{"compound": "BeSSeTeZn2", "space_group": "C2, monoclinic", "method": "DFT (PBEsol)", "calculated band gap [eV]": 1.58}
{"compound": "AsGaS3Se", "space_group": "P1, triclinic", "method": "r2SCAN+D3(BJ)", "calculated band gap [eV]": 1.74}
{"compound": "PtTa5", "space_group": "Cmmm, orthorhombic", "method": "HSE12s", "calculated band gap [eV]": 0.00}
{"compound": "In7P2As3Sb2", "space_group": "R3m", "method": "HSEsol", "calculated band gap [eV]": 0.00}
{"compound": "In3Mg", "space_group": "I4/mmm, tetragonal", "method": "AM05", "calculated band gap [eV]": 0.00}
{"compound": "CaClO", "space_group": "C2/m, monoclinic", "method": "DD-RSH-CAM", "calculated band gap [eV]": 7.92}
{"compound": "GeLaPd", "space_group": "I4_1md, tetragonal", "method": "HSE12s", "calculated band gap [eV]": 0.00}
{"compound": "Sc4PdNi2Cu", "space_group": "R-3m", "method": "HSE12s", "calculated band gap [eV]": 0.00}
{"compound": "CuPdRhTi", "space_group": "Pmmm, orthorhombic", "method": "DFT (PBEsol)", "calculated band gap [eV]": 0.00}
{"compound": "I4InK3", "space_group": "I4/mmm, tetragonal", "method": "DFT (PBEsol)", "calculated band gap [eV]": 2.04}
{"compound": "As2Ga2InP", "space_group": "Imm2, orthorhombic", "method": "DFT (PBEsol)", "calculated band gap [eV]": 0.28}
{"compound": "C3GeSi4", "space_group": "Pmm2, orthorhombic", "method": "HSE06 hybrid DFT", "calculated band gap [eV]": 0.00}
{"compound": "Cl2FLa", "space_group": "P6_3/mmc, hexagonal", "method": "HSE06+D3", "calculated band gap [eV]": 6.03}
{"compound": "ordered Mg0.25Zn0.75Se0.5Te0.5", "space_group": "P3m1, trigonal", "system": "at 8 GPa", "method": "BLYP+SOC", "calculated band gap [eV]": 0.74}
{"compound": "Ag2Sc3", "space_group": "P-3m1, trigonal", "method": "HSE06 hybrid DFT", "calculated band gap [eV]": 0.00}
{"compound": "MgP3", "space_group": "R-3m", "method": "HSEsol", "calculated band gap [eV]": 0.00}
{"compound": "ClHfS2Tl", "space_group": "P2_1/m, monoclinic", "system": "+3% strain along [010], no Poisson relaxation", "method": "HISS", "calculated band gap [eV]": 2.61}
{"compound": "AgS2Y", "space_group": "P3m1, trigonal", "method": "HSE06 hybrid DFT", "calculated band gap [eV]": 3.15}
{"compound": "Cu2HgSSe3Sn", "space_group": "Cm, monoclinic", "method": "HSE06 hybrid DFT", "calculated band gap [eV]": 0.50}
{"compound": "Bi6Ca3HfZr2", "space_group": "C2/m, monoclinic", "method": "HSE06 hybrid DFT", "calculated band gap [eV]": 0.00}
{"compound": "BeMnO4Zn2", "space_group": "I-42m, tetragonal", "system": "uniaxial strain ∥ [110]: -0.8%", "method": "HSE06 hybrid DFT", "calculated band gap [eV]": 2.18}
{"compound": "ordered Cd0.75Zn0.25S", "space_group": "P-43m, cubic", "method": "r2SCAN meta-GGA", "calculated band gap [eV]": 1.74}
{"compound": "ordered HgSn0.5Ge0.5As2", "space_group": "I-4, tetragonal", "method": "PBEsol+D3", "calculated band gap [eV]": 0.00}
{"compound": "Ge5P6Pb", "space_group": "Cm, monoclinic", "method": "DFT-LDA", "calculated band gap [eV]": 0.00}
{"compound": "TaZr", "space_group": "P4/nmm, tetragonal", "system": "keeping the ZrMo lattice", "method": "HSE06 hybrid DFT", "calculated band gap [eV]": 0.00}
{"compound": "Ca2Rh3Zn", "space_group": "R-3m", "method": "r2SCAN meta-GGA", "calculated band gap [eV]": 0.00}
{"compound": "Hg4SSe2Te", "space_group": "Cmmm", "system": "on the lattice of Eu4SSe2Te", "method": "HSE06 hybrid DFT", "calculated band gap [eV]": 0.00}
{"compound": "ordered BaSn0.5Ge0.5", "space_group": "Amm2, orthorhombic", "method": "HSE06 hybrid DFT", "calculated band gap [eV]": 0.00}
{"compound": "chalcopyrite CGSe", "space_group": "I-42d, tetragonal", "system": "under biaxial strain of +1.5% in the (110) plane", "method": "HSEsol", "calculated band gap [eV]": 1.34, "experiment": "unstrained CuGaSe2 (chalcopyrite, I-42d): band gap = 1.68 eV (300 K)"}
{"compound": "FeGa6Ru", "space_group": "Pmn2_1, orthorhombic", "method": "B3LYP", "calculated band gap [eV]": 1.42}
{"compound": "MoNV", "space_group": "P31m, trigonal", "system": "keeping the TiMoN lattice", "method": "HISS", "calculated band gap [eV]": 0.00}
{"compound": "HfPd2In", "space_group": "Fm-3m", "method": "r2SCAN meta-GGA", "calculated band gap [eV]": 0.00, "experiment": "band gap = 0 eV (Heusler, a metal, no gap)"}